Computed values

compound; symmetry; system; method; remark; result; lab value
LaAg4Ga2; Cmmm; -; r²SCAN, with independent particles; -; "k_film(193 nm) 1.83; n (film, λ = 193 nm) 0.95"; -
NaCl-type barium monoxide; -; -; r²SCAN; -; "optical dielectric constant 3.88; minimum optical vibrational frequency 103 cm-1; maximum phonon frequency ω_max at Γ (with NAC) 404 cm-1"; electronic permittivity 4 (square of refractive index)
InZr3N; Cmcm; -; r²SCAN; -; "shear modulus 79 GPa; Young's modulus 198 GPa"; -
SnCdSbAs; Cc; -; r²SCAN+rVV10; -; "shear modulus 22 GPa; Young's modulus 59 GPa"; -
La2GeSi2; Cmcm; -; r²SCAN; -; "shear modulus 44 GPa; Young's modulus 112 GPa"; -
Sn3TiO8; Cmmm; -; r²SCAN; -; "κ_L along a at 300 K (BTE, r2SCAN) 18.81 W m⁻¹ K⁻¹; b-axis lattice thermal conductivity at 300 K from the Boltzmann transport equation with r2SCAN 21.85 W m⁻¹ K⁻¹; κ_L along c at 300 K (r2SCAN-BTE) 28.08 W m⁻¹ K⁻¹; κ-weighted median phonon MFP (r2SCAN, BTE, 300 K) 57.3 nm; average LTC at 300 K excluding isotope scattering, from r2SCAN Boltzmann transport calculations 23.55 W m⁻¹ K⁻¹; proportion of heat-carrying phonon scattering due to four-phonon interactions in an r2SCAN BTE calculation at 300 K 4.1 %"; -
Zn3BeTe4; P-43m; -; a calculation of effective masses (r²SCAN on HSE06's structure, without spin-orbit coupling); -; splitting between the top two valence bands at the VBM 0.00 eV; -
Ni2SbTe; P-6m2; -; r²SCAN; -; "α_V/3 at 300 K (r2SCAN, full QHA) 16.0 ppm/°C; r²SCAN coefficient of thermal expansion along the direction of lowest expansion at 300 K 14.3 ppm/°C; maximum coefficient of linear thermal expansion in any direction at 300 K (r2SCAN) 15.0 ppm/°C"; -
Hg3MgTe4; P-43m; -; r²SCAN+rVV10; -; total (electronic + ionic) dielectric constant 18.0; -
Zn2Sm; Imma; (121)-oriented surface; r²SCAN; -; E_surf 1.11 J/m^2; -
Cu2TiP; I41/amd; -; r²SCAN, from the Fermi surface; -; directionally averaged Drude plasma energy 3.12 eV; -
sphalerite (zinc sulphide); -; -; strained cells' levels (r²SCAN, without spin-orbit coupling); -; deformation potential Ξ of the conduction band 6.8 eV; -
holmium(III) telluride; Fddd; -; r²SCAN; -; formation enthalpy -1.68 eV atom⁻¹; -
CaCrTeO6; P-31c; -; r²SCAN; -; calculated band gap E_g 0.86 eV; -
Mo2ZnO7; P21; -; r²SCAN; -; "volumetric mass density 3.39 g/cc; energy relative to competing phases 52 meV per atom; atomization energy per atom 5.23 eV atom⁻¹"; -
RuAs; Pnma; -; r²SCAN; -; formation enthalpy -0.31 eV atom⁻¹; -
Ni6SiAs; Cmcm; -; r²SCAN; -; cell volume per atom 10.8 Å³/atom; -
Cd2HgO3; R-3m; -; HSE06; -; cell volume per atom 15.2 Å³/atom; -
BiPb3Ba4O12; P2/m; -; r²SCAN; -; rms group velocity of electrons at the Fermi energy 8.60 10⁵ m/s; -
Y2MnFeO6; P21/c; -; r²SCAN; -; bulk modulus B 175 GPa; -
VTiS3; R-3; -; r²SCAN; -; "shear modulus 53 GPa; Young's modulus 126 GPa"; -
Rh13Mn3; Im-3m; (210)-oriented surface; r²SCAN; -; E_surf 2.57 J/m^2; -
CuSr2O2Cl; R-3m; -; r²SCAN; -; "volumetric mass density 3.99 g/cc; energy relative to competing phases -1 meV per atom; atomization energy per atom 4.80 eV atom⁻¹"; -
Ca5Ge3F; I4/mcm; -; r²SCAN; -; calculated band gap E_g 0.00 eV; -
Ca2LaCu6; Imma; -; r²SCAN, from the optical spectrum; -; Drude plasma frequency 3.53 eV; -
lead manganese tungstate; Fm-3m; -; r²SCAN+U; -; "largest local moment 4.19 Bohr magnetons; spontaneous magnetization 0.00 T; energy gain of the FM state over the most stable alternative spin configuration -10 meV per magnetic atom"; -
CdSr3Li; Cmcm; -; r²SCAN+rVV10; -; formation enthalpy -0.12 eV atom⁻¹; -
CrMgLuS4; Imma; -; r²SCAN; -; "volumetric mass density 4.26 g/cc; energy relative to competing phases 50 meV per atom; atomization energy per atom 4.70 eV atom⁻¹"; -
V2ScO6; Cm; temperature: 300; Boltzmann equation in the hybrid HSE06; without scattering by spins; "HSE06-BTE ⟨κ_l⟩ at 300 K 2.76 W m⁻¹ K⁻¹; κ_L along the lowest-κ direction at 300 K (HSE06, BTE) 1.74 W m⁻¹ K⁻¹; max-to-min anisotropy ratio of the phonon thermal conductivity at 300 K from HSE06 BTE calculations 2.00"; -
ScLaGe2O7; C2; -; r²SCAN; -; bulk modulus B 123 GPa; -
ZrLiSe2; P-3m1; -; r²SCAN+rVV10, from the Fermi surface; -; directionally averaged Drude plasma energy 4.08 eV; -
ZrCuKS3; Cmcm; -; r²SCAN; -; "κ_L along a at 300 K (BTE, r2SCAN) 4.01 W m⁻¹ K⁻¹; b-axis lattice thermal conductivity at 300 K from the Boltzmann transport equation with r2SCAN 0.82 W m⁻¹ K⁻¹; κ_L along c at 300 K (r2SCAN-BTE) 2.81 W m⁻¹ K⁻¹; κ-weighted median phonon MFP (r2SCAN, BTE, 300 K) 12.3 nm; average LTC at 300 K excluding isotope scattering, from r2SCAN Boltzmann transport calculations 2.57 W m⁻¹ K⁻¹; proportion of heat-carrying phonon scattering due to four-phonon interactions in an r2SCAN BTE calculation at 300 K 17.7 %"; -